We ran ωB97M-V//ωB97X-D3(BJ) on the Pb⁺ + S dissociation channel of isolated PbS⁺ (remark: not checked against measurements) and found that its dissociation energy at 0 K is 1.95 eV.

When an O atom (neighbours Zn at 1.91 Å (which has 4 O), Zn at 1.93 Å (5 O), In at 2.10 Å (5 O); 3.64 Å from the defect) at an O vacancy holding one H (charge +1; as H on metal; the missing O was bonded to 2 In, 1 Ga and 1 Zn; nearest metals In at 2.1 Å, Zn at 2.2 Å, Ga at 2.2 Å, In at 2.8 Å and Ga at 3.3 Å) in a-InGaZnO4 obtained at a quenching rate of 3 K ps⁻¹ is calculated with DFT-r2SCAN (remark: such values missed their lab check; a learned potential made the glass; includes a lasting rearrangement of the glass; the sign means little, as η is near 1), the quadrupole coupling C_Q of ¹⁷O is 3.59 MHz and the field-gradient asymmetry η is 0.95.

When a freestanding (001)-oriented Hf0.5Zr0.5O2 thin film 8 cation layers thick, cut from the ferroelectric orthorhombic Pca2_1 phase (polar c axis, alternating Hf and Zr planes, 2 H2O adsorbed on each surface per 26 Å² cell, surfaces labeled by the as-cut polarization) is calculated with r²SCAN+rVV10 (remark: not checked against measurements; the film left that phase as it relaxed, and what it became depends on the search), the spacing between cation layers 7 and 8 (counted from the polarization's positive face) is 2.769 Å.

When polar orthorhombic (Pca21) HfO2 with Sc on 12.5% of the cation sites and compensating vacancies on 3.12% of the O sites ((001)-oriented film at -2% biaxial strain, single Hf28Sc4O62 special quasirandom structure) is calculated with r²SCAN+rVV10, the density is 9.946 g/cm³ and the effective polar phonon frequency is 321 cm-1.

When the reaction NH* → H* + N* on Mo/Si-terminated tetragonal MoSi2(110) is calculated with harmonic transition-state theory on optB88-vdW//rev-vdW-DF2 (remark: the same calculation in rev-vdW-DF2 missed its lab check on barriers), the log10 of the forward rate constant in s⁻¹ (200 °C) is 0.0, the log10 of the forward rate constant in s⁻¹ (300 °C) is 2.3, the log10 of the forward rate constant in s⁻¹ (400 °C) is 3.9 and the log10 of the backward rate constant in s⁻¹ (300 °C, per site at unit coverages) is 1.5.

We ran LAK on r²SCAN geometries on ZnO (space group P63mc) doped with 2.6×10²¹ cm⁻³ Si (6.25% of the Zn sublattice) (periodically repeated neutral dopants, lattice constants fixed at the undoped r2SCAN values, no SOC) (remark: not checked against measurements) and found that its Fermi level above the conduction band edge (undoped host with as many electrons in jellium) is 2.400 eV.

We ran binary-encounter-Bethe (BEB) theory on Hartree-Fock orbitals with an ωB97M-V threshold on gaseous Ir(CO)4 (name: tetracarbonyliridium) (remark: not checked against measurements; Hartree-Fock's electronic state may differ from DFT's) and found that its peak total electron-impact ionization cross section is 14.9 Å² and its electron energy at the peak of the ionization cross section is 92 eV.

We ran HSE06-D3(BJ)//r²SCAN+rVV10 with a ωB97M-V cluster correction on the etch step (*O)3GeF + HF(g) → (*O)2GeF2 + *OH (HF breaking the Ge-O back bond; Ge in place of the reacting Si atom) on α-cristobalite SiO2(101) surface with 4.9 single silanols/nm² (1.63 nm² surface cell) (remark: r2SCAN+rVV10 missed its lab check on barriers; a lower path may exist) and found that its activation barrier (from the adsorbed state) is 1.47 eV, its transition-state energy (relative to the separated reactants) is 0.85 eV and its reverse barrier is 1.04 eV.

We ran optB88-vdW//rev-vdW-DF2 on N(CH3)3 on the mixed aluminum/rhodium-terminated RhAl (110) surface (remark: the same calculation in rev-vdW-DF2 missed its lab check) and found that its adsorption energy (negative if bound) is -1.12 eV and its formation energy (against CH4(g), NH3(g) and H2(g)) is 1.49 eV.

When a complex of a Co-for-Ni substitution and a Ni-site vacancy (Co_{Ni}–V_{Ni}) in MnP-type nickel monosilicide (in the lowest-energy configuration along its migration path) is calculated with RPBE (remark: a rival form or path lies close; not checked against measurements), the lowest principal value of the elastic dipole (positive if it expands the crystal) is -8.2 eV, the middle principal value of the elastic dipole (positive if it expands the crystal) is -5.9 eV and the highest principal value of the elastic dipole (positive if it expands the crystal) is -4.0 eV.

We ran rev-vdW-DF2 on r²SCAN+rVV10 geometries on one triplet O2 molecule in Al2SiO5 glass (one cell's permeation bottleneck, inside a 4 Al/2 Si/6 O ring, center 1.77 Å from the nearest original glass atom position, tightest contact 2.41 Å from O to O) (remark: not checked against measurements; a learned potential made the glass; the search can miss sites where the gas takes an electron or reacts) and found that its barrier to permeation (highest point of the easiest path through the glass, relative to the free gas) is 1.80 eV and its barrier to diffusion (highest point of the easiest path through the glass, relative to the lowest site) is 1.66 eV.

We ran r²SCAN+rVV10//rev-vdW-DF2 on cyclo[CH2CH2CH2CHCHCH]* → chd* + H* on Mo(321) (chd: 1,3-cyclohexadiene) (remark: the same calculation in rev-vdW-DF2 missed its lab check) and found that its activation barrier from the adsorbed reactant is 0.41 eV.

We ran ωB97M-V/SMD//B3LYP-D4 on Si–N bond cleavage in Si(NHSiH3)(NH2)2-NHSiH3 (silicon nitride cluster model) via acid hydrolysis with aqueous H3O⁺ (associative attack at 1 molar etchant, with 3 more water molecules included explicitly) (remark: this method missed its lab check) and found that its electronic energy of the third intermediate relative to the separated reactants (adduct) is -83.3 kJ/mol, its electronic energy of the fourth transition state relative to the separated reactants (H transfer) is -80.6 kJ/mol, its electronic energy of the fourth intermediate relative to the separated reactants (adduct) is -125.1 kJ/mol, its electronic energy of the fifth transition state relative to the separated reactants (Si-N breaks) is -107.7 kJ/mol and its electronic energy of the product complex relative to the separated reactants is -185.5 kJ/mol.

When polar orthorhombic (Pca21) Hf0.5Zr0.5O2 with Y on 6.25% of the cation sites and compensating vacancies on 1.56% of the O sites ((111) film at -3% biaxial strain, one quasi-random Hf15Zr15Y2O63 cell, single domain, axis 1 the long one and 3 along the polarization as counted from fluorite) is calculated with DFT-r2SCAN (remark: not checked against measurements), the elastic constant C11 is 407 GPa, the elastic constant C22 is 409 GPa, the elastic constant C33 is 404 GPa, the elastic constant C23 is 143 GPa, the elastic constant C13 is 148 GPa and the elastic constant C12 is 181 GPa.

When dissociative electron ionisation of an isolated CrOF3 molecule giving neutral CrOF2, F⁺ and 2 outgoing electrons is calculated with B2GP-PLYP-D3(BJ)//ωB97X-D3(BJ) (remark: not checked against measurements; spin-contaminated), the thermochemical threshold energy at 0 K is 20.29 eV.

We ran PBEsol with a finer k-mesh on r²SCAN+rVV10 geometries on a shorted capacitor of polar (Pca21) Hf0.5Zr0.5O2 (001) between W(110) electrodes (8 cation planes thick, ordered alloy, bcc W strained to fit the film, abrupt single-domain model, polarization counted from cubic fluorite, with 1/2 F added for each outermost cation at its top interface, polarized toward the top interface) (remark: the same calculation in HSE06 missed its lab check) and found that its electron barrier (interface that the polarization points away from) is 1.47 eV, its electron barrier (interface that the polarization points toward) is 1.69 eV, its hole barrier (interface that the polarization points away from) is 2.60 eV and its hole barrier (interface that the polarization points toward) is 2.38 eV.